First-principles data

## BaGe$_3$ (space group I4/mmm, tetragonal)
WC results
density of states within about 0.4 eV of the Fermi energy: 0.424 states/eV per atom